We ran r²SCAN+rVV10 on the band of the bend of CH bonded to two C and Ru (the 2nd highest in wavenumber of 5 such; one mode per cell) at the reacting site before the step O-Ru(C5H5)* + HCOOH → O-Ru(O2CH)* + CpH (earlier: RuCp2 binds at O-H and loses Cp as CpH) on OH-terminated α-cristobalite SiO2(101) with 4.9 single Si-OH groups per nm² (cell area 1.6 nm²) (remark: such values missed their lab check in r2SCAN+rVV10) and found that its harmonic wavenumber is 1257 cm-1 and its harmonic wavenumber with D in place of H is 986 cm-1.